crystal, system, method, remark, "q(EF = E_VBM), GaN [e]", equilibrium charge state with EF at the conduction band edge of GaN [e]
oxygen vacancy near the Al2O3/GaN(0001) interface, "1.1 Å into the amorphous Al2O3 from interface 1, the Ga face, (0001), of GaN against Al2O3", r²SCAN, one site in one model; shallow levels aren't counted; includes a wider rearrangement of the stack; a lower structure may be missing, 2, 0.00